{"formula": "2-atom Ru cluster on θ-TaN(0001) with a full layer of NH in the sites of the next N", "xc": "GGA-PBEsol", "remark": "an idealized termination; the same calculation in r2SCAN+rVV10 missed its lab check; reactions weren't searched for, so a lower one may exist", "energy of the surface-bond-breaking configuration relative to the lowest-energy intact configuration [eV]": -2.48}